Simulation summary

According to r2SCAN, PdTiZr (space group P4/nmm, no. 129) has a formation energy of -0.45 eV per atom.
According to r2SCAN, CaMg₂Rh(101) (space group Pnma, no. 62) has a surface energy of 0.85 J/m².
According to r2SCAN+rVV10, La2Ni2Te (space group P-6m2) has an elongation of the equilibrium shape of 1, a flatness of the equilibrium shape of 1.107, a mean surface energy of the equilibrium shape of 0.99 J/m², a formation energy of a 5 nm particle of -0.651 eV per atom and a sphericity of the equilibrium shape of 0.95.
At the r2SCAN level, Hf3Co8Cu (space group R3m) shows a density of 11.28 g/cm³, an energy above competing phases of 38 meV/atom, a cohesive energy of 5.27 eV/atom and a states at Fermi level of 0.94 per eV per atom.
At the r2SCAN+rVV10 level, Vac_S⁰ in ordered BiTe₀.₅S₂.₅ (space group Cmcm, no. 63) shows a change of the net moment by a vacancy of 0.00 μB.
According to HSE06, antifluorite dimagnesium germanide has a volume of 21.6 Å³ per atom.
At the r2SCAN+rVV10 level, RuMo7S16 (space group Amm2) shows a shear modulus of 36 GPa and a Young's modulus of 88 GPa.
According to r2SCAN, a neutral Ni vacancy in CaNiSi2 (space group Cmcm) (Ni-rich) has a formation energy of 2.02 eV.